Simulation summary

Cs₃KNa₂Y₂(O₂)F₁₀ [C2/c], (001) surface; r²SCAN+rVV10; E_surf: 0.5 J m⁻²
PbAs₂Po₄ [C2/m], (101̄) surface; r²SCAN+rVV10; E_surf: 0.3 J m⁻²
Ca₃Mg₆SnGeSi₃ [P6₃], (112̄0) surface; r²SCAN; E_surf: 0.9 J m⁻²
Mg2ZnGa [I4/mcm], (210) surface; r²SCAN; E_surf: 0.7 J m⁻²
CdAl₂Te₄ [Pmm2], (120) surface; r²SCAN+rVV10; E_surf: 0.5 J m⁻²
Ti₆HgB₈C [R3m], (0001) surface; r²SCAN; E_surf: 1.8 J m⁻²
Zr₆Re₂Os [Cmcm], (010) surface; r²SCAN; E_surf: 2.1 J m⁻²
Ca₃YO₄ [I4/mmm], (101) surface; r²SCAN; E_surf: 0.9 J m⁻²